Computed values

The reaction [C2H5O]* + MoO2Cl2 → Cl* + [C2H5O]MoO2Cl* at a full inhibitor layer of ethanol (bound by EtOH → C2H5O* + ½ H2; 5.4 per nm²), less one molecule per cell, on bare Co(0001) surface (1.47 nm² supercell, gas pressure 10 Pa) was studied in transition-state theory on rev-vdW-DF2//r2SCAN+rVV10 (remark: not checked against measurements; a lower path may exist; from a constrained structure, not a true saddle; the reference layer relaxed to a lower form; the top may be a constrained point on the way into the layer; with estimated vibrations), where its Arrhenius activation energy of the reaction from the adsorbed state (400 °C) equals 1.81 eV, its log10 of the rate constant of the reaction from the adsorbed state in s⁻¹ (400 °C) equals 0.0, its log10 of the reverse rate constant in s⁻¹ (400 °C) equals -3.9 and its log10 of the reaction probability per collision (400 °C) equals -3.9. Within CCSD(T)//ωB97X-D3(BJ), the gas-phase dissociative ionization e⁻ + SiMe3(NMe2) → SiMe2(NMe2)⁺ + CH3 + 2 e⁻ (remark: not checked against measurements) is found to have a thermochemical threshold energy at 0 K of 9.29 eV. aqueous [La(HO2)(H2O)7]²⁺ (capped square antiprismatic, singlet, ligand bound by 1 O and 1 OH, protonated at coordinated O; ligand, in any protonation state: peroxide) was studied in B3LYP-D4/C-PCM with 12 explicit outer waters, where its mean bond length from La to the ligand's O equals 2.524 Å, its mean bond length from La to the ligand's OH equals 2.663 Å, its mean bond length from La to water equals 2.663 Å, its number of hydrogen bonds donated to the outer waters equals 11 and its number of hydrogen bonds accepted from the outer waters equals 7. Within r2SCAN+rVV10, the reaction Mo(NtBu)2(NMe2)2 → Mo(NtBu)(NMe2)2* + NtBu* (Mo(NtBu)2(NMe2)2 = bis(tert-butylimido)bis(dimethylamido)molybdenum) at a full inhibitor layer of ethanol (bound by EtOH → C2H5O* + ½ H2; 6.7 per nm²) on bare W(110) surface (simulation cell cross-section 1.48 nm²) (remark: not checked against measurements; a structure isn't fully relaxed; from a constrained structure, not a true saddle; its electronic state is in doubt; the inhibitors move aside, over an unknown barrier) is found to have a transition-state energy (relative to the separated reactants) of 7.02 eV, an activation barrier (from the adsorbed state) of 7.83 eV and a shift of the transition-state energy by the inhibitor (inhibited less uninhibited surface, each at its best site) of 12.20 eV. Within ωB97M-V//ωB97X-D3(BJ), the gas-phase dissociative electron attachment e⁻ + ZnMePh → ZnMe + Ph⁻ (remark: not checked against measurements) is found to have a thermochemical threshold energy at 0 K of 2.44 eV. Within binary-encounter-Bethe (BEB) theory on Hartree-Fock orbitals with an ωB97M-V threshold, gaseous Al(NMe2)3 (name: tris(dimethylamido)aluminium) (remark: not checked against measurements) is found to have an electron-impact ionization rate coefficient (Maxwellian electrons, kT = 2 eV) of 1.1e-15 m³/s, an electron-impact ionization rate coefficient (Maxwellian electrons, kT = 3 eV) of 6.6e-15 m³/s, an electron-impact ionization rate coefficient (Maxwellian electrons, kT = 5 eV) of 3.7e-14 m³/s and an electron-impact ionization rate coefficient (Maxwellian electrons, kT = 10 eV) of 1.8e-13 m³/s. Within DFT (r2SCAN), hydrogen interstitial (H_i) in a-In-Ga-Zn-O with In:Ga:Zn = 1:3:2 (+1 charge state, OH with O bonded to Ga×2 (1.91/1.95 Å), d(H···O) = 1.66 Å to the next O) (remark: a learned potential made the glass; this method's wavenumbers just missed their lab check) is found to have a harmonic O-H stretch wavenumber of 3139 cm-1, a O-H bond length of 0.993 Å and a Bader charge of H of 0.63 e. polar orthorhombic (Pca21) Hf0.5Zr0.5O2 with Ce on 3.12% of the cation sites (zero stress, single Zr16Hf15CeO64 SQS, homogeneous polarization switching via Pbcm, O ions crossing the cation planes) was studied in HSE06 on r2SCAN+rVV10 geometries (remark: not checked against measurements), where its switching barrier equals 179.3 meV per formula unit. Within harmonic transition-state theory on r2SCAN+rVV10//rev-vdW-DF2, the reaction MoCpN(CO)* → MoCpN* + CO* on Mo(110) (remark: the same calculation in rev-vdW-DF2 missed its lab check on barriers) is found to have a log10 of the forward rate constant in s⁻¹ (200 °C) of 3.4, a log10 of the forward rate constant in s⁻¹ (300 °C) of 5.2, a log10 of the forward rate constant in s⁻¹ (400 °C) of 6.4 and a log10 of the backward rate constant in s⁻¹ (300 °C, per site at unit coverages) of 10.3. AlCl3 adsorbed on clean tetragonal W2N(001) (β-Mo2N type) (coverage 0.68 per nm², reacted: split into AlCl2 (on W) and Cl (on W), 1 Al-Cl bond opened) was studied in vdW-DF2 (remark: the same calculation in r2SCAN+rVV10 missed its lab check; counts from the monomer, though the vapour can be largely dimers; the surface is metastable, as it has a lower form; other products may be lower), where its reactive adsorption energy from the gas (negative if exothermic) equals -2.66 eV. Within r2SCAN with HSE06 band edges, a Fe interstitial defect in indium gallium zinc oxide (R3m) (under the most favourable growth conditions for the dopant, Δμ_Fe = 0 eV relative to the elemental phase) (remark: a lower state may be missing; the guest may have taken a host atom's site; an unsure finite-size correction; not checked against measurements) is found to have a formation energy with Fermi level at valence band top (charge +3) of -4.92 eV and a formation energy with Fermi level in mid gap of -0.38 eV. Within RPBE//rev-vdW-DF2, Al(CH3)2ClI* + ScI2* -> Al(CH3)ClI* + Sc(CH3)I2* on Al/Sc-terminated Al3Sc (111) (remark: close to its periodic image, so may depend on the cell's size; the barrier may be too low, as DFT didn't follow the whole path; a lower minimum lies just before the saddle; only an estimate, as no saddle converged) is found to have an activation barrier from the separately adsorbed reactants of 1.18 eV.